DFT results

TlHgInBr3Cl3 (space group P1) | DFT (PBEsol) | calculated band-gap energy 2.38 eV
(11-20) AuHf<sub>4</sub>N<sub>2</sub>Sn surface (space group P-6m2), 6.5 Å slab | optPBE-vdW | calculated band-gap energy 0.00 eV
BaGeZn, (11-20) film, t ≈ 9 Å, outermost Ba atoms replaced with La | DFT (r2SCAN) | calculated band-gap energy 0.00 eV
NbMo8 (space group I4/mmm) | hybrid DFT (HSE06) | calculated band-gap energy 0.00 eV
(1 1 0) Ag<sub>2</sub>In<sub>3</sub>Sn<sub>2</sub> surface (space group C2/m), 8.4 Å slab | DFT (LDA) | calculated band-gap energy 0.00 eV
(1 0 1) LaOSe<sub>2</sub>Te surface (space group P4/nmm), 7.9 Å slab | hybrid DFT (HSE06) | calculated band-gap energy 0.54 eV
tetragonal BCr (space group I4<sub>1</sub>/amd) | hybrid DFT (HSE06) | calculated band-gap energy 0.00 eV [experiment: BCr (orthorhombic, Bf type, Cmcm): band gap = 0 eV (metallic, no gap)]
Sn2Ge2S3Se5 (space group Pm), sheet, 1 layer | HSEsol | calculated band-gap energy 1.09 eV
SrMgCuF8 (space group Cm) | PBEsol+DMFT | calculated band-gap energy 0.37 eV
(1 0 0) La<sub>3</sub>N<sub>3</sub>Pd<sub>2</sub>Si<sub>2</sub> surface (space group I4/mmm), 3.9 Å slab | hybrid DFT (HSE06) | calculated band-gap energy 0.00 eV
(10-10) Cu<sub>2</sub>GaNi<sub>3</sub> surface (space group P-3m1), 10.3 Å slab | DFT (r2SCAN) | calculated band-gap energy 0.00 eV
Ga<sub>2</sub>SSe, sheet | hybrid DFT (HSE06) | calculated band-gap energy 3.12 eV